the NiH⁻ + F dissociation channel of electron attachment to an isolated NiHF molecule was studied in CCSD(T)//ωB97X-D3(BJ) (remark: not checked against measurements; a ground state's spin is unsure), where its 0 K thermochemical limit for the reaction equals 3.95 eV.